monoclinic SnGeTe (P21/m, monoclinic); rVV10; average volume per atom 33 Å^3/atom
rhombohedral La4Sr2BaO9 (R3, rhombohedral); MACE-MPA-0 (machine-learned potential); average volume per atom 19 Å^3/atom